calcium zirconium titanium oxide (Ca2ZrTiO6) (P4mm) by revTPSS (remark: doubtful: it includes the strain energy of another functional's geometry) -> formation energy from the elements -3.16 eV per atom
SnPt3S6Se2 (P3m1) by GGA-PBEsol (remark: doubtful: it includes the strain energy of another functional's geometry) -> formation energy from the elements -0.43 eV per atom
scandium cobalt telluride (Sc6CoTe2) (P-62m) by MACE-MPA-0 (machine-learned potential) -> formation energy from the elements -0.67 eV per atom
europium palladium germanide (EuPd2Ge2) (P4/nmm) by PET-OMat-S (machine-learned potential) -> formation energy from the elements -0.75 eV per atom
scandium gallium aluminum oxide (Sc2GaAlO6) (R3) by GGA-PBEsol -> formation energy from the elements -3.06 eV per atom
HfGeO4 (Cmmm) by GGA-PBE (remark: doubtful) -> formation energy from the elements -2.52 eV per atom
tin hafnium zirconium oxide (Sn3HfZr2O9) (Cmmm) by SevenNet-l3i5 (machine-learned potential) -> formation energy from the elements -2.33 eV per atom
zinc indium aluminum oxide (Zn3InAlO6) (R3m) by MACE-MPA-0+D3(BJ) (machine-learned potential) -> formation energy from the elements -1.78 eV per atom